DFT results

According to HSE06, Taᵢ in Si (charge +2, spin 3/2, about Td symmetry, nucleus: Si with 4 Si at 2.35 to 2.36 Å, 5.96 Å from the atom with the most spin, mean of 12 alike) (remark: sensitive to the k-mesh; the isotropic part lacks core polarization) has an isotropic ²⁹Si hyperfine coupling a of -2.17 MHz and an axial ²⁹Si hyperfine coupling b (A∥ = a + 2b) of -0.32 MHz.